Relaxed structures from a DFT study of Mo on Ti's site at the I2 stacking fault on (0001) in Ti (P63/mmc)

They can include metastable forms and reference structures, such as a clean host or a free molecule. Learned potentials proposed many of the starting structures, and made any amorphous part.

A guest at one site (MoTi119), relaxed in r2SCAN:
120
Lattice="8.8077 -5.0851 0 0 10.1703 0 -1.468 -0.8475 23.2781" pbc="T T T"
Ti 5.872 -3.388 2.272
Ti 7.34 -0.855 2.267
Ti 1.454 -0.806 2.287
Ti 4.388 -0.848 2.265
Ti 0.029 1.662 2.287
Ti 2.968 1.713 2.301
Ti 5.877 1.696 2.279
Ti 1.46 4.224 2.265
Ti 4.408 4.241 2.279
Ti 7.347 4.242 2.286
Ti 0.002 6.779 2.272
Ti 2.929 6.784 2.267
Ti 4.406 -2.544 4.585
Ti 7.344 -2.545 4.582
Ti 0.009 0.005 4.591
Ti 2.94 -0.001 4.594
Ti 5.866 -0.003 4.58
Ti 1.469 2.546 4.594
Ti 4.414 2.549 4.603
Ti 7.341 2.534 4.597
Ti 0 5.088 4.585
Ti 2.93 5.082 4.58
Ti 5.865 5.091 4.597
Ti 1.467 7.632 4.582
Ti 5.876 -3.389 6.924
Ti 1.474 -0.853 6.932
Ti 4.405 -0.845 6.922
Ti 7.338 -0.849 6.918
Ti -0.002 1.703 6.932
Ti 2.932 1.693 6.927
Ti 5.876 1.691 6.925
Ti 1.47 4.237 6.922
Ti 4.402 4.243 6.925
Ti 7.332 4.233 6.928
Ti 0.003 6.783 6.924
Ti 2.933 6.779 6.918
Ti 4.402 -2.543 9.259
Ti 7.34 -2.541 9.264
Ti -0.001 -0.001 9.254
Ti 2.937 0.001 9.265
Ti 5.872 0 9.261
Ti 1.469 2.544 9.265
Ti 4.404 2.543 9.262
Ti 7.342 2.545 9.264
Ti -0.001 5.084 9.259
Ti 2.936 5.086 9.261
Ti 5.875 5.086 9.264
Ti 1.47 7.627 9.264
Ti 7.343 -4.237 11.612
Ti 2.94 -1.695 11.614
Ti 5.874 -1.693 11.61
Ti 1.471 0.849 11.609
Ti 4.407 0.85 11.614
Ti 7.343 0.848 11.612
Ti 0.003 3.394 11.614
Ti 2.939 3.391 11.614
Ti 5.875 3.392 11.608
Ti 1.471 5.934 11.61
Ti 4.406 5.936 11.612
Ti 0.002 8.478 11.612
Ti 5.874 -3.384 13.949
Ti 1.472 -0.842 13.949
Ti 0.007 1.696 13.949
Ti 5.877 1.701 13.949
Ti 4.412 4.239 13.949
Ti 0.007 6.779 13.949
Ti 4.411 -0.849 13.952
Ti 7.338 -0.848 13.952
Ti 2.936 1.695 13.951
Ti 1.47 4.244 13.952
Ti 7.34 4.238 13.955
Ti 2.935 6.779 13.952
Ti 7.341 -4.23 16.273
Ti 2.94 -1.693 16.283
Ti 5.873 -1.694 16.292
Ti 1.468 0.848 16.282
Ti 4.41 0.845 16.28
Ti 7.346 0.851 16.281
Ti 0.004 3.393 16.283
Ti 2.937 3.397 16.28
Ti 5.869 3.388 16.282
Ti 1.469 5.934 16.292
Ti 4.41 5.936 16.281
Ti 0.007 8.472 16.273
Ti 5.878 -3.393 18.606
Ti 1.473 -0.849 18.594
Ti 4.399 -0.848 18.609
Ti 7.343 -0.843 18.603
Ti 0.001 1.701 18.594
Ti 2.95 1.703 18.585
Ti 5.876 1.686 18.592
Ti 1.465 4.234 18.609
Ti 4.399 4.245 18.592
Ti 7.353 4.245 18.597
Ti 0 6.787 18.606
Ti 2.941 6.781 18.603
Ti 7.372 -4.271 20.909
Ti 2.922 -1.695 20.932
Ti 5.874 -1.702 20.931
Ti 7.343 0.847 20.925
Ti 1.503 0.868 20.894
Ti 4.411 0.851 20.92
Ti -0.007 3.378 20.932
Ti 2.942 3.394 20.92
Ti 5.884 3.397 20.913
Ti 1.463 5.938 20.931
Ti 4.405 5.936 20.925
Ti -0.013 8.519 20.909
Ti 5.885 -3.429 23.234
Ti 4.387 -0.855 23.234
Ti 7.337 -0.851 23.235
Ti 1.419 -0.815 23.233
Ti 0.003 1.636 23.233
Ti 2.922 1.687 23.236
Ti 5.846 1.684 23.236
Mo 7.14 4.122 23.239
Ti 1.453 4.227 23.234
Ti 4.381 4.221 23.236
Ti -0.027 6.811 23.234
Ti 2.932 6.779 23.235

A guest at one site (MoTi119), relaxed in r2SCAN:
120
Lattice="8.8077 -5.0851 0 0 10.1703 0 -1.468 -0.8475 23.2781" pbc="T T T"
Ti 5.885 -3.381 2.28
Ti 1.462 -0.791 2.281
Ti 4.394 -0.815 2.279
Ti 7.348 -0.845 2.281
Ti 0.045 1.662 2.281
Ti 5.889 1.709 2.279
Mo 3.124 1.804 2.277
Ti 1.491 4.214 2.279
Ti 4.424 4.246 2.279
Ti 7.353 4.246 2.281
Ti 0.014 6.788 2.28
Ti 2.942 6.787 2.281
Ti 4.402 -2.536 4.586
Ti 7.351 -2.543 4.58
Ti -0.032 -0.018 4.617
Ti 2.908 0.03 4.599
Ti 5.871 -0.003 4.586
Ti 1.479 2.505 4.599
Ti 4.395 2.538 4.598
Ti 7.334 2.538 4.591
Ti 0.004 5.081 4.586
Ti 2.932 5.087 4.586
Ti 5.864 5.083 4.591
Ti 1.472 7.639 4.58
Ti 5.879 -3.391 6.915
Ti 1.47 -0.853 6.925
Ti 4.398 -0.84 6.916
Ti 7.332 -0.85 6.917
Ti -0.004 1.701 6.925
Ti 2.919 1.686 6.919
Ti 5.881 1.687 6.928
Ti 1.471 4.23 6.916
Ti 7.324 4.229 6.931
Ti 4.401 4.25 6.928
Ti 0.002 6.787 6.915
Ti 2.93 6.775 6.917
Ti 4.402 -2.544 9.253
Ti 7.337 -2.543 9.262
Ti -0.001 0 9.261
Ti 2.935 -0.005 9.273
Ti 5.868 -0.002 9.264
Ti 1.462 2.546 9.273
Ti 4.406 2.544 9.261
Ti 7.339 2.541 9.265
Ti -0.003 5.085 9.253
Ti 2.932 5.084 9.264
Ti 5.869 5.086 9.265
Ti 1.466 7.627 9.262
Ti 7.341 -4.236 11.612
Ti 2.936 -1.696 11.612
Ti 5.867 -1.697 11.607
Ti 1.465 0.847 11.611
Ti 4.404 0.85 11.611
Ti 7.34 0.847 11.612
Ti -0.001 3.391 11.612
Ti 2.938 3.39 11.611
Ti 5.868 3.389 11.61
Ti 1.464 5.93 11.607
Ti 4.403 5.934 11.612
Ti 0.001 8.477 11.612
Ti 7.335 -0.849 13.948
Ti 2.934 1.694 13.947
Ti 7.338 4.237 13.948
Ti 2.932 6.778 13.948
Ti 5.871 -3.387 13.951
Ti 1.468 -0.845 13.951
Ti 4.406 -0.849 13.95
Ti 0.002 1.695 13.951
Ti 5.872 1.698 13.952
Ti 1.467 4.241 13.95
Ti 4.406 4.237 13.952
Ti 0.002 6.778 13.951
Ti 7.338 -4.241 16.28
Ti 2.936 -1.7 16.281
Ti 5.875 -1.693 16.286
Ti 1.47 0.85 16.289
Ti 4.4 0.849 16.28
Ti 7.34 0.843 16.283
Ti -0.005 3.394 16.281
Ti 2.934 3.387 16.28
Ti 5.874 3.392 16.285
Ti 1.471 5.936 16.286
Ti 4.4 5.936 16.283
Ti -0.005 8.476 16.28
Ti 5.87 -3.393 18.597
Ti 1.469 -0.855 18.588
Ti 4.399 -0.848 18.595
Ti 7.342 -0.846 18.606
Ti -0.006 1.7 18.588
Ti 2.942 1.699 18.597
Ti 5.873 1.689 18.595
Ti 1.464 4.234 18.595
Ti 4.399 4.242 18.595
Ti 7.343 4.24 18.598
Ti -0.003 6.781 18.597
Ti 2.938 6.782 18.606
Ti 7.336 -4.232 20.92
Ti 2.931 -1.689 20.93
Ti 5.867 -1.695 20.925
Ti 1.456 0.841 20.92
Ti 4.413 0.841 20.916
Ti 7.345 0.855 20.933
Ti 0.003 3.384 20.93
Ti 2.934 3.402 20.916
Ti 5.859 3.383 20.91
Ti 1.465 5.929 20.925
Ti 4.412 5.934 20.933
Ti 0.002 8.471 20.92
Ti 2.935 -3.383 23.245
Ti 4.407 -0.851 23.242
Ti 1.441 -0.812 23.232
Ti 0.017 1.655 23.232
Ti 2.927 1.69 23.229
Ti 5.868 1.693 23.238
Ti -1.463 4.234 23.245
Ti 1.466 4.243 23.242
Ti 4.399 4.236 23.238
Ti 7.307 4.22 23.213
Ti 5.887 -3.388 23.251
Ti 0.009 6.793 23.251

A guest at one site (MoTi119), relaxed in r2SCAN:
120
Lattice="8.8077 -5.0851 0 0 10.1703 0 -1.468 -0.8475 23.2781" pbc="T T T"
Ti 5.871 -3.388 2.287
Ti 7.339 -0.854 2.29
Ti 1.452 -0.81 2.268
Ti 4.389 -0.848 2.295
Ti 0.025 1.662 2.268
Ti 2.966 1.712 2.256
Ti 5.876 1.696 2.283
Ti 1.46 4.225 2.295
Ti 4.407 4.24 2.283
Ti 7.347 4.242 2.263
Ti 0.001 6.778 2.287
Ti 2.929 6.783 2.29
Ti 7.349 -2.58 4.595
Ti 4.396 -2.546 4.593
Mo -0.187 -0.108 4.581
Ti 2.884 0.028 4.596
Ti 5.854 -0.009 4.596
Ti 1.466 2.483 4.596
Ti 4.385 2.532 4.594
Ti 7.315 2.533 4.596
Ti -0.007 5.08 4.593
Ti 2.919 5.074 4.596
Ti 5.851 5.068 4.596
Ti 1.44 7.654 4.595
Ti 5.871 -3.386 6.917
Ti 7.345 -0.853 6.91
Ti 1.453 -0.805 6.929
Ti 4.389 -0.848 6.912
Ti 0.03 1.661 6.929
Ti 2.969 1.714 6.946
Ti 5.878 1.703 6.925
Ti 1.46 4.225 6.912
Ti 4.414 4.239 6.925
Ti 7.356 4.247 6.92
Ti 0.003 6.777 6.917
Ti 2.934 6.787 6.91
Ti 5.866 -0.003 9.247
Ti 2.931 5.082 9.247
Ti 4.405 -2.546 9.253
Ti 7.347 -2.541 9.251
Ti 0.009 0.005 9.256
Ti 2.938 -0.001 9.266
Ti 1.468 2.545 9.266
Ti 4.416 2.55 9.275
Ti 7.343 2.547 9.268
Ti -0.002 5.088 9.253
Ti 5.878 5.085 9.268
Ti 1.473 7.633 9.251
Ti 7.34 -4.231 11.613
Ti 2.938 -1.694 11.606
Ti 5.873 -1.695 11.604
Ti 4.411 0.848 11.612
Ti 7.339 0.848 11.605
Ti 1.476 0.852 11.621
Ti 0.002 3.392 11.606
Ti 2.94 3.396 11.612
Ti 5.879 3.394 11.619
Ti 1.468 5.934 11.604
Ti 4.404 5.932 11.605
Ti 0.006 8.472 11.613
Ti 5.872 -3.392 13.946
Ti 1.473 -0.85 13.949
Ti 4.403 -0.846 13.947
Ti 7.343 -0.846 13.944
Ti 0 1.701 13.949
Ti 2.944 1.7 13.949
Ti 5.877 1.693 13.95
Ti 1.469 4.236 13.947
Ti 4.404 4.243 13.95
Ti 7.348 4.243 13.948
Ti -0.001 6.781 13.946
Ti 2.939 6.782 13.944
Ti 7.341 -4.238 16.282
Ti 2.938 -1.697 16.282
Ti 5.875 -1.693 16.276
Ti 1.471 0.849 16.277
Ti 4.404 0.848 16.283
Ti 7.342 0.846 16.282
Ti 0 3.393 16.282
Ti 2.937 3.39 16.283
Ti 5.875 3.392 16.275
Ti 1.472 5.935 16.276
Ti 4.403 5.936 16.282
Ti 0 8.476 16.282
Ti 5.872 -3.383 18.593
Ti 4.409 -0.851 18.595
Ti 7.335 -0.85 18.598
Ti 1.47 -0.842 18.593
Ti 0.006 1.694 18.593
Ti 2.934 1.694 18.597
Ti 5.874 1.7 18.593
Ti 1.468 4.244 18.595
Ti 4.41 4.237 18.593
Ti 7.337 4.236 18.6
Ti 0.006 6.776 18.593
Ti 2.931 6.778 18.598
Ti 7.339 -4.231 20.908
Ti 2.938 -1.693 20.918
Ti 5.87 -1.695 20.929
Ti 1.466 0.846 20.92
Ti 4.408 0.843 20.916
Ti 7.344 0.85 20.916
Ti 0.002 3.391 20.918
Ti 2.934 3.396 20.916
Ti 5.866 3.387 20.919
Ti 1.467 5.932 20.929
Ti 4.408 5.935 20.916
Ti 0.006 8.471 20.908
Ti 2.94 -3.389 23.242
Ti 5.875 -3.396 23.244
Ti 1.472 -0.852 23.235
Ti -1.456 -0.84 23.235
Ti 4.395 -0.849 23.247
Ti -0.002 1.7 23.235
Ti 2.95 1.703 23.227
Ti 5.874 1.682 23.232
Ti -1.465 4.241 23.242
Ti 1.463 4.231 23.247
Ti 4.394 4.246 23.232
Ti -0.003 6.786 23.244

A guest at one site (MoTi119), relaxed in r2SCAN:
120
Lattice="8.8077 -5.0851 0 0 10.1703 0 -1.468 -0.8475 23.2781" pbc="T T T"
Ti 5.884 -3.389 2.297
Ti 1.472 -0.853 2.284
Ti 4.402 -0.838 2.292
Ti 7.335 -0.849 2.284
Ti -0.003 1.702 2.284
Ti 2.923 1.688 2.269
Ti 5.887 1.686 2.278
Ti 1.475 4.232 2.292
Ti 7.325 4.229 2.27
Ti 4.404 4.256 2.278
Ti 0.007 6.79 2.297
Ti 2.932 6.778 2.284
Ti 4.399 -2.537 4.603
Ti 7.355 -2.536 4.613
Ti -0.03 -0.017 4.572
Ti 2.914 0.038 4.586
Ti 5.88 -0.004 4.602
Ti 1.49 2.505 4.586
Ti 4.393 2.536 4.569
Ti 7.337 2.546 4.603
Ti 0.002 5.079 4.603
Ti 2.937 5.095 4.602
Ti 5.874 5.082 4.603
Ti 1.481 7.638 4.613
Ti 5.884 -3.378 6.924
Ti 1.473 -0.789 6.928
Ti 4.392 -0.808 6.92
Ti 7.351 -0.841 6.931
Ti 0.053 1.671 6.928
Ti 5.877 1.718 6.918
Mo 3.125 1.805 6.919
Ti 1.496 4.208 6.92
Ti 4.426 4.231 6.918
Ti 7.37 4.255 6.933
Ti 0.016 6.785 6.924
Ti 2.947 6.787 6.931
Ti 4.398 -2.526 9.255
Ti 7.347 -2.549 9.253
Ti -0.025 -0.014 9.292
Ti 2.904 0 9.273
Ti 5.868 -0.007 9.255
Ti 1.451 2.515 9.273
Ti 4.405 2.543 9.251
Ti 7.325 2.531 9.265
Ti 0.011 5.073 9.255
Ti 2.927 5.086 9.255
Ti 5.854 5.078 9.265
Ti 1.466 7.638 9.253
Ti 7.33 -4.235 11.617
Ti 2.924 -1.693 11.599
Ti 5.863 -1.699 11.613
Ti 1.464 0.846 11.623
Ti 4.396 0.844 11.593
Ti 7.331 0.839 11.608
Ti -0.005 3.379 11.599
Ti 2.929 3.386 11.593
Ti 5.871 3.39 11.618
Ti 1.46 5.927 11.613
Ti 4.392 5.93 11.608
Ti -0.002 8.466 11.617
Ti 4.392 -0.846 13.946
Ti 7.341 -0.849 13.949
Ti 2.941 1.698 13.949
Ti 5.868 1.683 13.945
Ti 1.463 4.227 13.946
Ti 4.391 4.241 13.945
Ti 2.934 6.783 13.949
Ti 5.862 -3.399 13.952
Ti 1.464 -0.859 13.955
Ti -0.012 1.698 13.955
Ti 7.341 4.239 13.956
Ti -0.013 6.777 13.952
Ti 7.335 -4.237 16.286
Ti 2.934 -1.695 16.283
Ti 5.866 -1.698 16.274
Ti 1.462 0.845 16.276
Ti 4.402 0.843 16.282
Ti 7.335 0.848 16.285
Ti -0.002 3.389 16.283
Ti 2.931 3.391 16.282
Ti 5.864 3.386 16.274
Ti 1.462 5.929 16.274
Ti 4.401 5.929 16.285
Ti -0.002 8.471 16.286
Ti 5.868 -3.384 18.599
Ti 4.407 -0.852 18.597
Ti 7.331 -0.852 18.593
Ti 1.466 -0.842 18.597
Ti 0.003 1.691 18.597
Ti 2.928 1.691 18.59
Ti 5.869 1.7 18.597
Ti 1.465 4.243 18.597
Ti 4.407 4.233 18.597
Ti 7.331 4.233 18.592
Ti 0.003 6.774 18.599
Ti 2.927 6.775 18.593
Ti 7.337 -4.244 20.916
Ti 2.935 -1.703 20.916
Ti 5.876 -1.692 20.927
Ti 1.471 0.85 20.928
Ti 4.397 0.849 20.915
Ti 7.339 0.841 20.919
Ti -0.007 3.394 20.916
Ti 2.933 3.384 20.915
Ti 5.874 3.392 20.925
Ti 1.472 5.936 20.927
Ti 4.397 5.936 20.919
Ti -0.007 8.476 20.916
Ti 2.942 -3.387 23.248
Ti 5.87 -3.396 23.236
Ti 1.469 -0.859 23.227
Ti -1.461 -0.843 23.24
Ti 4.396 -0.847 23.233
Ti -0.01 1.702 23.227
Ti 2.947 1.701 23.238
Ti 5.874 1.686 23.234
Ti -1.463 4.242 23.248
Ti 1.464 4.231 23.233
Ti 4.397 4.245 23.234
Ti -0.006 6.782 23.236

A guest at one site (MoTi119), relaxed in r2SCAN:
120
Lattice="8.8077 -5.0851 0 0 10.1703 0 -1.468 -0.8475 23.2781" pbc="T T T"
Ti 5.88 -3.397 2.283
Ti 1.476 -0.855 2.277
Ti 7.328 -0.855 2.289
Ti 4.401 -0.837 2.287
Ti -0.002 1.706 2.277
Ti 2.923 1.688 2.284
Ti 5.88 1.689 2.287
Ti 1.476 4.23 2.287
Ti 4.402 4.248 2.287
Ti 7.327 4.23 2.28
Ti -0.002 6.791 2.283
Ti 2.923 6.774 2.289
Ti 4.405 -2.546 4.587
Ti 7.341 -2.548 4.609
Ti -0.002 -0.001 4.603
Ti 2.928 -0.006 4.609
Ti 5.868 -0.001 4.61
Ti 1.459 2.539 4.609
Ti 4.398 2.539 4.587
Ti 7.337 2.546 4.608
Ti -0.002 5.088 4.587
Ti 2.933 5.083 4.61
Ti 5.873 5.081 4.608
Ti 1.464 7.632 4.609
Ti 5.849 -3.381 6.929
Ti 4.393 -0.866 6.935
Ti 1.426 -0.828 6.938
Ti 7.355 -0.848 6.935
Ti -0.004 1.649 6.938
Ti 2.951 1.704 6.927
Ti 5.858 1.708 6.935
Ti 1.446 4.237 6.935
Ti 4.408 4.219 6.935
Ti 7.375 4.258 6.938
Ti -0.003 6.756 6.929
Ti 2.943 6.793 6.935
Ti 4.407 -2.549 9.279
Ti 7.332 -2.529 9.253
Mo -0.005 -0.003 9.282
Ti 2.947 -0.006 9.254
Ti 5.868 -0.002 9.255
Ti 4.391 2.535 9.278
Ti 7.324 2.529 9.253
Ti 1.468 2.555 9.254
Ti -0.004 5.091 9.279
Ti 2.933 5.083 9.255
Ti 5.852 5.079 9.253
Ti 1.476 7.614 9.253
Ti 7.338 -4.238 11.584
Ti 2.936 -1.698 11.61
Ti 5.884 -1.702 11.605
Ti 1.468 0.848 11.582
Ti 4.389 0.84 11.607
Ti 7.339 0.861 11.607
Ti -0.002 3.392 11.61
Ti 2.922 3.381 11.607
Ti 5.87 3.389 11.607
Ti 1.468 5.947 11.605
Ti 4.415 5.925 11.607
Ti -0.002 8.474 11.584
Ti 5.878 -3.393 13.939
Ti 4.406 -0.852 13.949
Ti 1.462 -0.844 13.925
Ti 0.001 1.688 13.925
Ti 2.925 1.689 13.94
Ti 5.867 1.697 13.949
Ti 1.465 4.242 13.949
Ti 4.403 4.233 13.949
Ti 7.341 4.238 13.926
Ti 0.001 6.787 13.939
Ti 7.338 -0.846 13.951
Ti 2.936 6.778 13.951
Ti 7.34 -4.236 16.276
Ti 2.931 -1.691 16.276
Ti 5.867 -1.698 16.279
Ti 1.462 0.844 16.278
Ti 4.405 0.846 16.276
Ti 7.339 0.849 16.276
Ti 0.001 3.384 16.276
Ti 2.935 3.392 16.276
Ti 5.871 3.39 16.279
Ti 1.463 5.93 16.279
Ti 4.405 5.931 16.276
Ti 0.001 8.475 16.276
Ti 5.87 -3.393 18.594
Ti 1.466 -0.85 18.593
Ti 4.4 -0.848 18.596
Ti 7.34 -0.848 18.589
Ti -0.003 1.694 18.593
Ti 2.935 1.695 18.587
Ti 5.87 1.692 18.595
Ti 1.466 4.235 18.596
Ti 4.401 4.237 18.595
Ti 7.34 4.238 18.586
Ti -0.003 6.78 18.594
Ti 2.935 6.78 18.589
Ti 7.338 -4.245 20.919
Ti 2.934 -1.702 20.92
Ti 5.875 -1.693 20.918
Ti 1.472 0.85 20.917
Ti 4.396 0.85 20.92
Ti 7.338 0.84 20.919
Ti -0.007 3.392 20.92
Ti 2.934 3.382 20.92
Ti 5.876 3.393 20.916
Ti 1.472 5.935 20.918
Ti 4.396 5.935 20.919
Ti -0.007 8.477 20.919
Ti 5.869 -3.389 23.233
Ti 7.337 -0.85 23.246
Ti 1.466 -0.847 23.234
Ti 4.403 -0.849 23.235
Ti 0 1.693 23.234
Ti 2.933 1.694 23.246
Ti 5.87 1.695 23.233
Ti 1.466 4.238 23.235
Ti 4.403 4.236 23.233
Ti 7.337 4.236 23.249
Ti -0.001 6.778 23.233
Ti 2.932 6.779 23.246
